Compound & Space group & System & Theory & Remark & Result \\
\hline
Se-doped 2H-WS2 (P63/mmc) with 2.08% of S sites substituted (7.7×10²⁰ cm⁻³) & - & bulk layered crystal, periodic array of neutral dopants, at the undoped r2SCAN+rVV10 lattice, no spin-orbit coupling & TASK on r2SCAN+rVV10 geometries & the same calculation in HSE06 missed its lab check & calculated change in the band gap on doping (between the host-like band edges) -0.009 eV \\
Ge–Si bond cleavage in Ge(SiH3)(OH)2-SiH3 (a cluster model of SiGe) by HF2⁻ in aqueous solution & - & 6 further explicit waters, etchant at 1 mol/L, associative path & ωB97M-V/SMD//B3LYP-D4 & this method missed its lab check; the change with temperature is unreliable; ωB97M-V's barriers for Ge and SiGe are far above those from measured etch rates & Gibbs energy barrier at 80 °C (largest rise from the reactants or any minimum reached first) 151.2 kJ/mol; log10 of the Eyring rate per bond in s⁻¹ (80 °C, 1 mol/L of etchant) -9.5 \\
GaF3(01-12) at its fivefold site & - & reaction Ga(CO)2* + 3 F* → Ga vacancy + GaF3(CO)2(g) at a top Ga atom (originally bonded to 5 F), 2.01 nm² cell & HSE06-D3(BJ)//r2SCAN+rVV10 & not checked against measurements; a state may be metastable & desorption energy of the etch product 2.66 eV \\
bare Cu(110) & - & ordered monolayer of the carboxylic acid C9H18O2 (R-COOH → RCOO* + ½ H2, R = octyl), 3.72 molecules per nm², 1 per cell & r2SCAN+rVV10 on rev-vdW-DF2 geometries & not checked against measurements; a thicker slab binds a little more weakly & reaction energy per molecule (from the uncoated surface and the gas, negative if favourable) -2.01 eV \\
clean Ta(110) & - & ordered monolayer of the phosphonic acid C4H11O3P (R-PO(OH)2 → RPO3* + H2, R = butyl), 4.35 molecules per nm², 1 per cell & optB88-vdW on rev-vdW-DF2 geometries & not checked against measurements & reaction energy per molecule (from the uncoated surface and the gas, negative if favourable) -4.38 eV \\
two-Si-backed N dangling-bond trap near Si3N4 on polar-face GaN & - & 2.7 Å into the amorphous Si3N4 from interface 1, the Ga face, (0001), of GaN against Si3N4, total charge 0, reaction: N• + H2 → N-H + H & DFT-r2SCAN & one path at one site in one model; not checked against measurements & reaction energy from separated reactants to separated products 0.04 eV \\
CH3NCH2(a) → CH3NCH(a) + H(a) on the Pt(111) facet & - & - & optB88-vdW//rev-vdW-DF2 & the same calculation in rev-vdW-DF2 missed its lab check & activation barrier from the adsorbed reactant 0.65 eV; energy of the transition state relative to the gas-phase reactant -0.90 eV \\
bare NiSi(010), in the setting Pnma, whose b is the shortest axis & - & N atom (bonded to C and Ta) of intact adsorbed Ta(NtBu)(NEt2)3, coverage 0.44 per nm² & PBEsol ΔSCF on r2SCAN+rVV10 geometries & not checked against measurements; the thin slab distorts; the surface is metastable, as it has a lower form; a charge-transfer final state, so the main line may lie higher & core-level N 1s binding-energy shift (relative to N bonded to C and Ta in gaseous Ta(NtBu)(NEt2)3, after adding the adsorbate-free surface's work function) 0.36 eV \\
m-HfO2 & - & oxygen-site nitrogen neighboring a lithium interstitial defect (N_O–Li_i), charge +1, spin 1/2, on the O site with 3 Hf at a mean 2.08 Å, about C1 symmetry, nucleus: Hf with 6 O at 2.05 to 2.24 Å and 1 N at 2.14 Å, 2.14 Å from the atom with the most spin & PBEsol on HSE06 geometries & this charge is never the stable one; the isotropic part lacks core polarization & isotropic ¹⁷⁷Hf hyperfine coupling a -8.75 MHz; axial ¹⁷⁷Hf hyperfine coupling b (A∥ = a + 2b) 1.42 MHz \\
Ru(CH3)2Cl2 + Al(CH3)3 → Ru(CH3)3Cl + Al(CH3)2Cl (gas-phase ligand exchange) & - & - & ωB97X-D3(BJ) & - & transition-state entropy at 298 K and 1 bar (relative to the separated reactants, triplet path, step 2 of 2) -209.9 J/(mol K); zero-point contribution to the transition-state enthalpy (relative to the separated reactants, triplet path, step 2 of 2) 10.9 kJ/mol \\
loss of one I atom from adsorbed MoO2I2 to the Mo(321) surface, leaving MoO2I* and I*, at an iodine precoverage of 5.4 atoms per nm² & - & 1.11 nm² cell & harmonic transition-state theory on RPBE//rev-vdW-DF2 & the layer rearranges into a higher form than its reference, and a lower one may exist; the saddle has no imaginary mode on a rigid slab; may be too fast, as any rise to the separated fragments isn't counted & log10 of the forward rate constant in s⁻¹ (200 °C) -2.2; log10 of the forward rate constant in s⁻¹ (300 °C) 0.4; log10 of the forward rate constant in s⁻¹ (400 °C) 2.3 \\
4H-SiC & P63mc & silicon-site calcium (Ca_Si), 4H polytype, charge -1, spin 1/2, on the quasi-cubic site of Si, about Cs symmetry & r2SCAN on HSE06 geometries & - & net spin on all the C atoms 0.91 electrons; net spin on all the Ca atoms 0.07 electrons; net spin on all the Si atoms 0.02 electrons \\